When a (010) surface slab of BeZnTe2 (~8 Å thick ({11-20} of the parent hexagonal lattice), outermost Te replaced by S) is calculated with DFT-HSE06, the calculated band gap E_g is 3.26 eV.
We ran r²SCAN+SOC on a (0 1 0)-oriented monoclinic Y5ZrSb6 surface in C2/m, no. 12 (19.3 Å slab) and found that its calculated band gap E_g is 0.00 eV.
We ran v2-sregTM on a (1 1 0)-oriented cubic YScInAl surface in F-43m, no. 216 (5.0 Å slab) and found that its calculated band gap E_g is 0.00 eV.
We ran r²SCANh on rhombohedral BaSr2Si3O9 in R3m, no. 160 and found that its calculated band gap E_g is 6.03 eV.
We ran DFT-HSE06 on orthorhombic Bi2SeO6 in Ccce, no. 68 and found that its calculated band gap E_g is 3.58 eV.
We ran DFT (LDA) on monoclinic PtPdNi2Ge4 in Pm, no. 6 and found that its calculated band gap E_g is 0.00 eV.
When a (1 0 1)-oriented tetragonal NbAu4 surface in I4/mmm, no. 139 (8.6 Å slab) is calculated with DFT-r2SCAN, the calculated band gap E_g is 0.00 eV.
When a (0 1 0)-oriented monoclinic Cs2SrZn2Se4 surface in C2/m, no. 12 (6.3 Å slab) is calculated with DFT-HSE06, the calculated band gap E_g is 1.43 eV.
We ran HSE06+D3 on a sheet of InGa5Te3Se3 in Cm (2 layers) and found that its calculated band gap E_g is 2.19 eV.
When cubic Sr2TiSnO6 in Fm-3m, no. 225 is calculated with PBEsol0, the calculated band gap E_g is 5.47 eV.
When tetragonal Ti5Zn2Al in I4/mmm, no. 139 is calculated with WC, the calculated band gap E_g is 0.00 eV.
When the (0001) surface of WNi3 in P63/mmc (4.2 Å film) is calculated with DFT-r2SCAN, the calculated band gap E_g is 0.00 eV.